DFT results

originally pristine α-quartz SiO₂(0001) siloxane surface that has adsorbed 3.5 HCl per square nanometer, reaction HCl(g) → HCl(surface, split or whole), 1.44 nm² surface cell by RPBE//r2SCAN+rVV10 (remark: not checked against measurements; a rebuilt layer, which a real surface needn't reach) => mean reaction energy (from zero up to this coverage) -0.51 eV, mean reaction energy (from 2.8 per nm² up to this coverage) -0.53 eV
elementary step CH₃C(N)NC(CH₂)CH₂O* + * → CH₃C(N)NC(CH₂)CHO* + H* on Cu(111) by rev-vdW-DF2 (remark: not checked against measurements) => reaction energy (each species adsorbed separately) 0.39 eV
single gas-phase pair of neutral Ar and Ni atoms, lowest state found, head-on (180° c.m. scattering), c.m. energies by scalar-relativistic MP2 (remark: not checked against measurements; far from CCSD(T), as second order isn't enough) => distance of closest approach (at 3 eV) 1.533 Å, distance of closest approach (at 10 eV) 1.358 Å
HNEt2 adsorbed on bare W(110), coverage 0.88 per nm², intact by vdW-DF2 (remark: the same calculation in r2SCAN+rVV10 missed its lab check) => adsorption energy (negative if bound) -1.00 eV
clean AlN(101̄0) surface, surface N atom (bonded to 3 Al, and to W of the adsorbate; 0.1 Å above the adsorbate-free surface's top heavy atom) beside intact adsorbed WF6, coverage = 1.08/nm2 by PBEsol ΔSCF on r2SCAN+rVV10 geometries (remark: its lab check passed, but had no case like this; partly dissociated, with a bond stretched by over 18%; at best metastable, as a reacted form is lower; less sure, as electrons probably drifted into a level that the hole pulls down) => core-level N 1s binding energy (from the vacuum level of the adsorbate-free surface, calibrated to one measured line) 402.94 eV, core-level N 1s binding-energy shift (relative to the substrate's own line) 1.58 eV
rhombohedral lithium metaniobate [R3c, No. 161], arsenic on the lithium site by DD-RSH-CAM (remark: this charge state isn't settled) => distance from the As atom to its nearest neighbour, O (charge +4) 1.81 Å, displacement of the As atom from the lattice site (charge +4) 0.23 Å, distance from the As atom to its nearest neighbour, O (charge +2) 1.84 Å, displacement of the As atom from the lattice site (charge +2) 0.27 Å
hcp Ru asymmetric 22° GB (10 9̄ 1̄ 7)/(5 1̄1 6 7) with interstitial C, site ranked 1 of 101 by stability with a machine-learned interatomic potential (1 = most stable), 0.84 solute atoms/nm² by r²SCAN (remark: not checked against measurements; the solute changed the boundary's structure; may depend on the cell's size) => segregation energy from its most stable site in bulk Ru (negative if bound) -1.84 eV
Be12 W1 [I4/mmm, No. 139], after r2SCAN structural relaxation by HSE06 + Boltzmann transport with a constant mean free path (remark: not checked against measurements) => transverse orbital magnetoresistance Δρ/ρ (averaged over three axes, with field times mean free path at 100 T nm) 3.5 %, transverse orbital magnetoresistance Δρ/ρ (averaged over three axes, with field times mean free path at 1000 T nm) 75 %, longitudinal orbital magnetoresistance Δρ/ρ (averaged over three axes, with field times mean free path at 100 T nm) 1.5 %, longitudinal orbital magnetoresistance Δρ/ρ (averaged over three axes, with field times mean free path at 1000 T nm) 18 %
InGaZnO₄ (amorphous, quench rate = 3 K/ps), O atom (neighbours Ga at 1.84 Å (which has 4 O), Zn at 1.99 Å (4 O), Zn at 2.07 Å (5 O), Zn at 2.31 Å (5 O); 2.62 Å from the defect) at interstitial H (charge 0; as H on metal; nearest metals Zn at 1.7 Å, Ga at 2.1 Å, Ga at 2.6 Å, In at 2.9 Å and In at 3.3 Å) by LAK on r2SCAN geometries (remark: a learned potential made the glass; the structure isn't a minimum in HSE06; this form is never the stable one in HSE06) => net s spin on the atom (in its PAW sphere) 0.004 electrons, net p spin on the atom (in its PAW sphere) 0.088 electrons
bilayer of WSSe (S-W-Se from the bottom) in AbA BcB stacking, registry given bottom first, anions in caps by r2SCAN+rVV10 (remark: not checked against measurements) => valence band maximum relative to the vacuum above (at Γ) -4.572 eV, share of the valence band maximum on layer 1 from the bottom 80 %, share of the valence band maximum on layer 2 from the bottom 20 %, conduction band minimum relative to the vacuum above (at K) -3.469 eV, share of the conduction band minimum on layer 1 from the bottom 0.00 %, share of the conduction band minimum on layer 2 from the bottom 100 %
gaseous ScOBr, name: bromooxoscandium by ωB97M-V//ωB97X-D3(BJ) (remark: not checked against measurements) => vertical ionization energy 10.04 eV, adiabatic ionization energy 9.50 eV, vertical electron affinity 1.17 eV, adiabatic electron affinity 1.28 eV, anion vertical detachment energy 1.36 eV
polar orthorhombic (Pca21) ZrO2 with Ba on 3.12% of the cation sites and compensating vacancies on 1.56% of the O sites, (111) film at +1% biaxial strain, one quasi-random Zr31BaO63 cell by r2SCAN+rVV10 (remark: not checked against measurements) => computed band gap (counting any defect levels) 4.21 eV